First-principles data

When BaPd3Ge2 [P6/mmm] is calculated with DFT-PBEsol, the total magnetic moment per atom is 0.0 μB/atom. We ran hybrid DFT (HSE06) on Ba(N3)F [P6_3/mmc] and found that its optical dielectric constant is 2.45, its lowest optical phonon frequency ω_opt(Γ) is 20 1/cm and its frequency of the highest optical mode at the Γ point (LO–TO splitting included) is 2281 1/cm. When Mo2AlGe3 [C2] (gap: HSE06, wavelength: 365, period: 100, width: 30, height: 150) is calculated with Meep, on r2SCAN, the TM transmittance of the wire-grid polarizer at 365 nm is 58 %. We ran Boltzmann equation in PET-OMat, on a structure that the potential relaxed and DFT didn't on CeLuO2S [P3m1] (temperature: 300) and found that its direction-averaged lattice thermal conductivity at room temperature from the phonon BTE with a machine-learning interatomic potential is 6.43 W/(m K), its phonon thermal conductivity in the direction of highest conductivity at room temperature from Boltzmann transport calculations with an ML potential is 6.89 W/(m K), its κL along the lowest-κ direction at room temperature (MLIP, BTE) is 5.51 W/(m K), its κL,max/κL,min at room temperature (MLIP, BTE) is 1.25, its average isotopically pure lattice thermal conductivity at room temperature (BTE, machine-learning potential) is 6.44 W/(m K) and its mean ratio of phonon linewidth to phonon frequency at room temperature from the Boltzmann equation with MLIP force constants is 1.97 %.